First-principles data

compound & space group & system & method & remark & maximum host-atom displacement [Å] \\
\hline
TaRuN & P4/nmm & neutral Ta-on-Ru antisite, 24-atom cell & DFT (PBE) & - & 0.135 \\
SnSi$_2$GeO$_8$ & P1, No. 1 & neutral missing oxygen atom (site 2 of 8), simulation box of 24 atoms & DFT (r2SCAN) & - & 0.449 \\
Ge3Si7 & P1 & neutral H interstitial, 30-atom cell & DFT (PBE) & - & 0.521 \\
Pb$_2$HfTiO$_6$ & P4mm, No. 99 & neutral hafnium self-interstitial, simulation box of 30 atoms & DFT (PBE) & - & 1.091 \\
MgZnSn$_2$O$_6$ & R3, No. 146 & neutral zinc self-interstitial, simulation box of 40 atoms & DFT (PBEsol) & doubtful: the result may have an error that comes from the set-up or the analysis & 1.808 \\
potassium bismuth sulfide & R$\bar{3}$m, No. 166 & neutral argon in an interstitial position, simulation box of 28 atoms & DFT (r2SCAN) & - & 0.351 \\
B$_2$NP & R3m, No. 160 & neutral missing boron atom (next to 1 N), simulation box of 28 atoms & DFT (PBE) & - & 0.220 \\
AuIn$_2$ & P4/nmm, No. 129 & neutral oxygen in an interstitial position, simulation box of 24 atoms & DFT (PBE) & - & 0.514 \\
Ba$_2$ZrTiO$_6$ & P4mm, No. 99 & neutral oxygen self-interstitial, simulation box of 30 atoms & DFT (PBEsol) & - & 0.615 \\
barium metaplumbate & Imma, No. 74 & neutral missing oxygen atom (4-fold site), simulation box of 30 atoms & DFT (r2SCAN) & - & 0.436 \\
yttrium niobate & P2$_1$, No. 4 & neutral copper in an interstitial position, simulation box of 24 atoms & DFT (PBE) & - & 0.315 \\
SrSi2 & P4332 & neutral Si interstitial, 24-atom cell & DFT (PBEsol) & - & 1.218 \\
Al2Ga2PSb3 & Amm2 & neutral P interstitial, 32-atom cell & DFT (PBEsol) & - & 1.517 \\
zinc telluride & I$\bar{4}$m2, No. 119 & neutral hydrogen in an interstitial position, biaxially strained by +1.6% in the (001) plane, cell of 32 atoms & DFT (PBEsol) & - & 0.237 \\
GeSi3O8 & C2 & neutral O interstitial, 24-atom cell & DFT (PBEsol) & - & 0.636 \\
GaAl4Sb5 & R3m & neutral Ga interstitial, 40-atom cell & DFT (PBEsol) & - & 0.113 \\